Calculated properties

Calculations on SrTaNO2 in Ima2 with SOGGA11-X yield a median optical transition energy of 8.931 eV.